First-principles data

amorphous SiO<sub>2</sub> with a surface OH density of 4.1 nm⁻², etch step (*O)2SiF2 + PF3(g) → (*O)SiF3 + *OPF2 (PF3 breaking the Si-O back bond; once the site has reacted with 1 HF), at the Si that starts bonded to F at 1.57, F at 1.58, O at 1.60 and O at 1.61 Å, whose 1.61 Å bond breaks, 1.45 nm² cell | r2SCAN+rVV10 (remark: this method missed its lab check on barriers; one patch of a glass that a learned potential made; one site of one small amorphous model; the surface is metastable, as it has a lower form) | barrier height ΔE‡ above the adsorbed pre-reaction complex: 1.96 eV | ΔE‡ measured from the separated reactants: 1.41 eV | reverse activation energy: 1.71 eV | ΔE‡_overall (maximum of E<sub>j</sub> − E<sub>i</sub> with state j after state i): 1.96 eV
otherwise clean silicon (001)-(2×1) surface, reaction AsH2* → AsH* + H* (decomposition of an adsorbed fragment; the group's H moves to a surface Si atom that is two bonds from its site, and its As atom bonds to a surface Si atom that is two bonds from its site) at the two atoms of one dimer (Si-AsH2 and Si-H), 2.36 nm² cell | r2SCAN+rVV10 (remark: this method missed its lab check on barriers; a bare dimer is flat rather than buckled in some state; a spin crossing wasn't calculated) | activation energy E<sub>a</sub>: 0.64 eV